| Crystal | Symmetry | System | Theory | Remark | net spin within the atom's Voronoi cell [electrons] |
|---|---|---|---|---|---|
| HfO2 | Pca21 | Mg on Hf's site next to Mg on Hf's site, charge -1, spin 1/2, about C1 symmetry, nucleus: Hf with 7 O at 2.04 to 2.50 Å, 3.25 Å from the atom with the most spin | r2SCAN on HSE06 geometries | this charge is never the stable one; the electron may be partly the host's own | 0.004 |